DFT results

At the HSE06+D3 level, a freestanding sheet of monoclinic YInI₆ in No. 5 (2L) shows an electron affinity of 4.4 eV.
According to BEEF-vdW, Mg2HfGa5 in C2/m (remark: doubtful) has a density of states within about 0.4 eV of the Fermi level of 0.374 states/eV per atom.
According to r²SCAN, rhombohedral InGa₃P₃As in No. 160 has a lattice constant a of 3.962 Å and a lattice constant c of 39.16 Å.
According to HSE, MgTiCuIn in P4mm has a theoretical band gap of 0.0 eV.
At the r²SCAN level, A15 V3Pt in Pm-3n shows an energy of formation of -0.5 eV/atom.
At the r²SCAN level, a freestanding sheet of trigonal MnPd₂O₆ in No. 162 (1L) shows a largest spin moment on one atom of 2.874 μB.
At the rVV10 level, triclinic Be₂H₃BO₅ in No. 1 shows a volume of 8 Å³/atom.
At the HSE level, the (10-11) surface of Li4CaSb2 in R-3m (7.9 Å film) shows an ionization energy of 2.8 eV.
At the r²SCAN level, the P_N defect (site 2 of 2) in trigonal Hf₈Al₂C₃N₃ in No. 164 (1 out of 9) shows a density of states within about 0.4 eV of the Fermi level of 0.252 states/eV per atom.
According to r²SCAN, the (110) surface of NaGaO2 in I-42d (7.3 Å film) has a theoretical smallest direct gap of 2.987 eV.
According to DFT-LDA, the neutral Vac_In defect in monoclinic Sc₂InN₃ in No. 10 (calculated in a cell of 24 atoms) has a net spin moment of the cell of 0.978 μB and a largest spin moment on one atom of 0.355 μB.
At the GAM level, Mg substituting for Sc (site 1 of 3) in Sc6GaN7 in I4/mmm (3.33% Mg) shows a theoretical gap between filled and empty levels of 0.000 eV.
According to GGA-PBEsol, the Cr_Fe defect in rhombohedral Fe₃Te₈ in No. 148 (1 out of 9) has a substitution energy of 0.3 eV.
At the GGA-PBEsol level, the Mg_Ti defect (site 2 of 2) in tetragonal Ti₂Ir₂Co₂ZnGa in No. 115 (1 out of 8) shows a density of states within about 0.4 eV of the Fermi level of 0.484 states/eV per atom, a spin polarisation near the Fermi level of 18.33 %, a net spin moment of the cell of 1.844 μB and a largest spin moment on one atom of 0.279 μB.
According to DFT-LDA, the Na_Ga defect (site 1 of 2) in gamma-gallium selenide (1 out of 14) (remark: doubtful: it includes the strain energy of another functional's geometry) has a substitution energy of 0.6 eV.
At the BEEF-vdW level, monoclinic ScBiSe₃ in No. 11 (remark: doubtful: it includes the strain energy of another functional's geometry) shows an energy of formation of -1.0 eV/atom.
According to GGA-PBEsol, the (010) surface of Cu2HgGeS3Se in Cm (7.8 Å film) has an ionization energy of 5.6 eV.
According to BEEF-vdW, the C_N defect (next to 3 Cr and 3 Nb) in trigonal Cr₂NbMoN₄ in No. 156 (1 out of 16) has a density of states within about 0.4 eV of the Fermi level of 0.554 states/eV per atom.
According to DFT-LDA, Au3Cu2Zn3 in P-62m (remark: doubtful: it includes the strain energy of another functional's geometry) has an energy of formation of -0.1 eV/atom.
According to r²SCAN, the (112̄0) facet of hexagonal MnPtAl in No. 194 (8.6 Å thick) has a work function of 4.8 eV.
According to r²SCAN, the (101̄0) facet of trigonal Y₂Pt₄InGa in No. 164 (11.5 Å thick) has a mean distance to the nearest neighbour of 2.683 Å, a distance between the film's outermost nuclei of 10.08 Å and a shortest distance between two atoms of 2.544 Å.
According to HSE, hexagonal ScMoC₂ in No. 194 (remark: doubtful: it includes the strain energy of another functional's geometry) has an energy of formation of -0.4 eV/atom.
According to r²SCAN, Sc substituting for In (site 2 of 2) in In3Ga2N5 in I-4m2 (1 in 15) has a theoretical widest gap near the Fermi level of 0.645 eV and a theoretical gap between filled and empty levels of 0.645 eV.
At the PET-MAD-S 1.6 (machine-learned potential) level, orthorhombic AuSn₄Sb₃ in No. 31 shows a bulk modulus of 39 GPa.